Computed values

triclinic Sc₄Ta₂BC₃ (space group P1) / PET-OMat-S (machine-learned potential) / volume per atom 15 Å3/atom
rhombohedral FeGa (space group R-3m), Cr incorporated on the Fe sublattice (CrFe) (site 2 of 3), 1/13 substitution / PBEsol (remark: doubtful) / electronic density of states near the Fermi level (within about 0.4 eV) 0.757 states/eV per atom / spin polarization around the Fermi energy -30.13 % / net spin magnetization integrated over the cell 18.21 μ_B / maximum local spin moment 2.165 μ_B
Fr₂SnI₄, film, in (100) orientation,, thickness ≈ 12 Å, indices referred to the ordered cell, Cl substituted for the outermost I / PBEsol / computed lowest direct bandgap 1.564 eV
tetragonal KVF₂Cl₂ (space group P4/mmm) / PBEsol / lattice parameter a 3.843 Å / unit-cell parameter c 8.023 Å / ρ_calc 2.788 g/cm3 / mean nearest-neighbour distance 2.278 Å / mean interatomic distance between fluorine and its 2 nearest neighbouring atoms 1.922 Å